{"formula": "NaAgI2", "sg": "Pmn21", "xc": "DFT-r2SCAN", "net magnetic moment μ [μ_B/atom]": 0.0}
{"formula": "CoZnSn2", "sg": "P-3m1", "xc": "DFT-PBEsol", "net magnetic moment μ [μ_B/atom]": 0.0}